| Compound | Symmetry | Case | Method | Remark | Result | expt. |
|---|---|---|---|---|---|---|
| Magnéli phase V₅O₉ | - | - | r²SCAN+rVV10 | - | E_form -2.72 eV/atom | formation enthalpy = -3380.4 kJ/mol (298 K) |
| Sb3TeSe2 | P-3m1 | - | r²SCAN+rVV10 | - | mass density 6.11 g cm⁻³; energy relative to competing phases 12 meV/atom; cohesive energy Ec 2.90 eV/atom; density of states at the Fermi level 0.019 per eV per atom | - |
| V4GaGeC2 | P-6m2 | - | DFT-r2SCAN | - | bulk modulus B0 195 GPa | - |
| HgTeSe₂ | No. 12 | - | rev-vdW-DF2 | - | total magnetic moment per atom 0.00 μB/atom | - |
| Ho2O2(SO4) | C2/c | - | r²SCAN+rVV10 | - | E_form -3.04 eV/atom | - |
| Y₄AsTe₃ | No. 65 | - | DFT-r2SCAN | - | intraband plasma energy at the r2SCAN level 3.25 eV; r2SCAN resistivity of a square wire of width 8 nm at room temperature 59.2 μΩ-cm; r2SCAN electron-phonon resistivity at 77 K in the Ziman approximation 8.25 μΩ-cm; τ_Drude (300 K, r2SCAN) 10.7 fs; temperature coefficient of the phonon-limited resistivity at room temperature in r2SCAN 0.349 % per K; resistivity anisotropy ρ_max/ρ_min (r2SCAN) 1.48 | - |
| BaTa2O6 | Pbam | - | DD-r²SCANH with spin-orbit coupling | - | calculated electronic band gap 5.29 eV | BaTa2O6 (orthorhombic): band gap = 4.1 eV |
| Y₃O₄Br | No. 63 | - | DFT-HSE06 | - | lattice contribution to the thermal conductivity at room temperature, maximum over all directions (Boltzmann transport, HSE06) 7.17 W m-1 K-1 | - |
| (001)-oriented Nd₄SbTe₃ surface | No. 139 | - | DFT-r2SCAN | - | specific surface energy 0.49 J/m^2 | - |
| titanium iridium silicide (TiIrSi) | No. 62 | (112)-oriented surface | DFT-r2SCAN | - | vacuum work function 4.61 eV | - |
| WLaBO₆ | No. 4 | - | DFT-r2SCAN | - | bulk modulus B0 113 GPa | - |
| Tl6ZnCl8 | Fm-3m | - | DFT-HSE06 | - | total magnetic moment per atom 0.00 μB/atom | - |
| 3R-NbS₂ | No. 160 | double counting: following, kelvin: 600 | r²SCAN+DMFT at 600 K | - | magnetic-ion contribution to the states at the poorer edge of the DMFT gap (0 if there is no gap or a wide band sets it) 0.00 % | - |
| AlCdSbS | No. 160 | - | DFT-r2SCAN | - | calculated Kane energy EP of the lowest direct interband transition 0.82 eV | - |
| nickel cobalt vanadium oxide (NiCoV₄O₁₂) | No. 5 | - | Boltzmann equation in r²SCAN+U | without scattering by spins | ratio of maximum to minimum directional lattice thermal conductivity at room temperature from the Boltzmann transport equation with r2SCAN+U 1.87; lattice thermal conductivity along the least conductive direction at room temperature (BTE, r2SCAN+U) 2.10 W m-1 K-1; κl,avg at room temperature from r²SCAN+U 2.80 W m-1 K-1 | - |
| CdAg₂SiS₄ | No. 82 | - | DFT-r2SCAN | - | total magnetic moment per atom 0.00 μB/atom | - |